{"formula": "rock-salt indium arsenide", "sg": "Fm-3m", "xc": "PBEsol", "N(E) within ~0.4 eV of E_F [states/eV per atom]": 0.522}
{"formula": "La3Rh2C2N3", "sg": "I4/mmm", "case": "O substituting for C, 1 in 10", "xc": "HSE06", "N(E) within ~0.4 eV of E_F [states/eV per atom]": 0.199}
{"formula": "Co2Pt7", "sg": "Fmmm", "case": "Ir substituting for Co, 1 in 6", "xc": "PBEsol", "N(E) within ~0.4 eV of E_F [states/eV per atom]": 1.167, "spin polarization ratio near the Fermi energy [%]": -29.09, "net spin magnetic moment per cell [μB]": 17.17, "largest on-site spin moment [μB]": 2.103}
{"formula": "tetragonal Ba4RhO6", "sg": "I4/mmm", "case": "neutral missing oxygen atom (next to 6 Ba), 33 atoms/cell", "xc": "HSE06", "remark": "doubtful: the run may have ended in a false, metastable or unconverged electronic or spin state", "N(E) within ~0.4 eV of E_F [states/eV per atom]": 0.225}
{"formula": "In4NPAs2", "sg": "P-42m", "case": "neutral As vacancy, 32-atom cell", "xc": "r2SCAN", "N(E) within ~0.4 eV of E_F [states/eV per atom]": 0.198}
{"formula": "monoclinic VPt2Se4Te2", "sg": "C2/m", "case": "neutral vanadium antisite on the tellurium site, 27 atoms/cell", "xc": "rVV10", "N(E) within ~0.4 eV of E_F [states/eV per atom]": 0.578, "spin polarization ratio near the Fermi energy [%]": 50.67, "net spin magnetic moment per cell [μB]": 6.684, "largest on-site spin moment [μB]": 1.917}
{"formula": "orthorhombic Sr3PdP4", "sg": "Immm", "case": "calcium substitutional on strontium (8-fold site), 1-in-12 replacement", "xc": "r2SCAN+SOC", "N(E) within ~0.4 eV of E_F [states/eV per atom]": 0.257}
{"formula": "Y2GeCl2", "case": "2D form", "xc": "PBEsol", "N(E) within ~0.4 eV of E_F [states/eV per atom]": 0.200}